First-principles data

| Crystal | Case | Method | Remark | Result |
|---|---|---|---|---|
| the aqueous cleavage of the Si-N bond of Si(NH2)2(OH)-NHSiH3 (a cluster model of silicon nitride) by HF2⁻ | 4 further explicit waters, etchant at 1 mol/L, associative path | PBE0-D3(BJ)/SMD//B3LYP-D4 | this method missed its lab check | Gibbs energy of the reactant complex relative to the separated reactants (25 °C) 1.0 kJ/mol; Gibbs energy of the first transition state relative to the separated reactants (Si-F forms, 25 °C) 31.8 kJ/mol; Gibbs energy of the first intermediate relative to the separated reactants (adduct, 25 °C) -32.9 kJ/mol; Gibbs energy of the second transition state relative to the separated reactants (H transfer, 25 °C) 31.0 kJ/mol; Gibbs energy of the second intermediate relative to the separated reactants (adduct, 25 °C) 29.1 kJ/mol; Gibbs energy of the third intermediate relative to the separated reactants (adduct, 25 °C) 8.4 kJ/mol |
| Si(NH2)F2-N(SiH3)2 + N(CH3)4⁺/OH⁻ reaction in water (Si–N cleavage, silicon nitride cluster model) | 3 more waters included explicitly, 1 mol dm⁻³ etchant with its components already associated, proceeds associatively | r2SCAN-D4/SMD//B3LYP-D4 | this method missed its lab check | Gibbs energy of the reactant complex relative to the separated reactants (25 °C) 23.8 kJ/mol; Gibbs energy of the first transition state relative to the separated reactants (Si-O forms and H transfer, 25 °C) 38.4 kJ/mol; Gibbs energy of the first intermediate relative to the separated reactants (adduct, 25 °C) -53.3 kJ/mol; Gibbs energy of the second transition state relative to the separated reactants (Si-O forms and 2 H transfers, 25 °C) 5.7 kJ/mol; Gibbs energy of the second intermediate relative to the separated reactants (adduct, 25 °C) -54.8 kJ/mol; Gibbs energy of the third intermediate relative to the separated reactants (adduct, 25 °C) -6.1 kJ/mol |
| the aqueous cleavage of the Si-H bond of Si(OSiH3)(SiH3)2-H (a cluster model of silicon's native oxide) by HF2⁻ with NH4⁺ | 3 further explicit waters, etchant at 1 mol/L, its parts already together, associative path | PBE0-D3(BJ)/SMD//B3LYP-D4 | this method missed its lab check | Gibbs energy of the reactant complex relative to the separated reactants (25 °C) 27.4 kJ/mol; Gibbs energy of the first transition state relative to the separated reactants (Si-F forms and 2 H transfers, 25 °C) 45.5 kJ/mol; Gibbs energy of the intermediate relative to the separated reactants (adduct, 25 °C) 43.2 kJ/mol; Gibbs energy of the second transition state relative to the separated reactants (Si-H breaks and H transfer, 25 °C) 61.9 kJ/mol; Gibbs energy of the product complex relative to the separated reactants (25 °C) -51.8 kJ/mol |
| cleavage of the Hf–O bond by HF in water for the Hf(OH)F2-OHf(OH)3 cluster model of HfO2 | 3 extra explicit H2O, [etchant] = 1 M, incoming ligand coordinates to the metal first | LC-ωPBE-D3(BJ)/SMD//B3LYP-D4 | this method missed its lab check; includes the metal's uptake of water; the metal may hold too few waters; forms with a further bridge, which can be much lower, were left out | Gibbs energy of the reactant complex relative to the separated reactants (25 °C) -102.1 kJ/mol; Gibbs energy of the first transition state relative to the separated reactants (Hf-F forms and H transfer, 25 °C) -83.5 kJ/mol; Gibbs energy of the intermediate relative to the separated reactants (with the bond whole and a new group other than water on the metal, 25 °C) -169.5 kJ/mol; Gibbs energy of the second transition state relative to the separated reactants (Hf-O breaks, 25 °C) -104.4 kJ/mol; Gibbs energy of the product complex relative to the separated reactants (25 °C) -125.5 kJ/mol |